First-principles data

Crystal  Symmetry  Case  Functional  ΔHf [eV atom⁻¹]
HfSe4Ta  P2/m  isolated sheet, 1-layer-thick film  PBE+D3(BJ)  -0.92